DFT results

With PBEsol, we obtain for Mg2Pt4B (Cmmm) an atomic volume of 14.8 Å³ per atom.

Calculations on Zr₃Au₅ (P4/mmm) with PBEsol yield an atomic volume of 18.6 Å³ per atom.

With r2SCAN, we obtain for MoWIr₆Ge₈ (R3) (at p = 8 GPa) an atomic volume of 14.7 Å³ per atom.

With BEEF-vdW, we obtain for IrAg2CuAl4 (P3m1) an atomic volume of 16.3 Å³ per atom.

Calculations on PbHg₂ZnTe₄ (R3m) with MACE-MPA-0 (machine-learned potential) yield an atomic volume of 37.7 Å³ per atom.

Calculations on Pb₂SnTiO₆ (P4mm) with PBEsol yield an atomic volume of 13.2 Å³ per atom.

Calculations on NbRuGe (P6̄m2) with revTPSS yield an atomic volume of 15.1 Å³ per atom.

With r2SCAN, we obtain for Ru₂RhAl₄ (R3̄m) an atomic volume of 14.7 Å³ per atom.